| Compound | Symmetry | Method | Dense L/S contrast of the mask [%] | two-pitch best-focus delta of the mask [nm] |
|---|---|---|---|---|
| TaFeB3 | Cmcm | Meep, on r2SCAN | 97.0 | 5.7 |
| orthorhombic YOsGe | Pnma | Meep, on r2SCAN | 96.0 | 6.0 |